Computed values

compound  symmetry  method  result
MoCrAs3  C2/m  r2SCAN  n(As 4p) per atom summed over filled states 3.4; arsenic 4p band centre (filled states only, Fermi level at zero) -3.46 eV
Sn2Co3Ti2  R3m  r2SCAN  total magnetic moment per atom 0.0 μB/atom
Sn4Pt3Rh  P2/m  r2SCAN  DOS(EF) (with SOC) 0.40 per eV per atom
LaMgRuIn3  Pmma  r2SCAN  C44 44.3 GPa; C55 45.0 GPa; C66 58.5 GPa
Mg2SrS3  P-3m1  r2SCAN  E_form -1.9 eV per atom
PuCrAcO6  P-31c  r²SCAN+U  Cr-projected spin moment magnitude from a calculation with spin-orbit coupling 2.32 Bohr magnetons; Pu-projected spin moment magnitude from a calculation with spin-orbit coupling 2.18 Bohr magnetons; total spin magnetic moment with spin-orbit coupling 4.91 μB per formula unit
CeTl2Cl6  P21/c  r²SCAN+rVV10  n(Tl 6s) per atom summed over filled states 2.0; thallium 6s band centre (filled states only, valence band top at zero) -2.65 eV; n(Tl 6p) per atom summed over filled states 0.7; n(Ce 5d) per atom summed over filled states 2.0; n(Ce 4f) per atom summed over filled states 1.0; cerium 4f band centre (filled states only, valence band top at zero) -1.10 eV
C26H10F2N4S2  P-1  r²SCAN+rVV10  EFG Vzz (S) 18.8 ×10²¹ V/m²; S quadrupolar asymmetry parameter ηQ 0.94; S NQCC (absolute value) 31.5 MHz; highest nuclear quadrupole resonance frequency of sulfur 17.9 MHz; EFG Vzz (F) 27.5 ×10²¹ V/m²; F quadrupolar asymmetry parameter ηQ 0.21
Np2O4F  C2/m  r²SCAN+U  total magnetic moment per atom 0.0 μB/atom
Co2Mg2Y7  Imm2  r2SCAN  E_form 0.0 eV per atom
AuPd4Sb  C2/m  r2SCAN  electronic DOS at the Fermi energy 0.41 per eV per atom
CuRh3La4  Pmm2  r2SCAN  interband ε2 averaged over 800–2500 nm 28